{"compound": "low-density amorphous structure of InGaZnO4 at 4.75 grams per cubic centimetre", "system": "O atom (of a hydroxyl; neighbours Zn at 1.95 Å (which has 3 O), In at 2.13 Å (4 O); H at 0.974 Å; 0.97 Å from the defect) at an O vacancy holding two H (charge +2; as one H on metal and a hydroxyl; the missing O was bonded to 2 In and 1 Ga; nearest metals Ga at 1.7 Å, In at 2.0 Å, In at 2.3 Å, In at 3.6 Å and Zn at 4.6 Å)", "method": "HSE06 ΔSCF on r²SCAN geometries", "remark": "a learned potential made the glass; without the cell's charged background, about 0.2 eV higher per unit of positive charge", "XPS chemical shift ΔEb of the O 1s level relative to its mean in the defect-free film [eV]": 1.75}